adsorbed CH3C(CH3)NH on Mo(111) was studied in RPBE//rev-vdW-DF2 (remark: the same calculation in rev-vdW-DF2 missed its lab check on binding energies), where its harmonic Gibbs free energy of adsorption at 10 Pa and 200 °C equals 0.49 eV, its harmonic Gibbs free energy of adsorption at 10 Pa and 300 °C equals 0.77 eV and its harmonic Gibbs free energy of adsorption at 10 Pa and 400 °C equals 1.05 eV.